Computed values

| formula | system | method | remark | log10[uptake rate on Ru(0001) / uptake rate on Si3N4] at 150 °C | log10[uptake rate on Ru(0001) / uptake rate on Si3N4] at 250 °C | log10[uptake rate on Ru(0001) / uptake rate on Si3N4] at 350 °C |
|---|---|---|---|---|---|---|
| bare Ru(0001) versus amorphous Si3N4 with 4.3 NH2 and 4.3 NH per nm² | initial uptake of bis(2,4-dimethylpentadienyl)ruthenium after the inhibitor aniline (100 Pa; a full layer wherever it stays), precursor at 10 Pa | transition-state theory on rev-vdW-DF2//r2SCAN+rVV10 (no better than guessing on published processes) | this method missed its lab check on sticking probabilities; first steps on ideal surfaces, not a film's selectivity; one patch of a glass that a learned potential made; the slab has a lower form; this approach missed its lab check on selectivity; uptake on Ru(0001) may be too high | 5.9 | 3.2 | 2.2 |